Calculated properties

r²SCAN+rVV10 gives a short-circuited Mo(110)/Hf0.5Zr0.5O2(001)/Mo(110) capacitor with a polar Pca2_1 film (film thickness 8 cation layers, ordered cations, bcc Mo constrained to the film's in-plane lattice, abrupt junctions, one domain, P vs. cubic fluorite, F inserted at the top interface at 1/2 per cation of the last plane) (remark: not checked against measurements) an average electron barrier of the two contacts, poled up minus poled down of 0.25 eV, an energy difference between polarization states (up minus down) of -0.14 J m⁻² and a top-electrode voltage at which both polarization states are equally stable (to first order) of 0.12 V.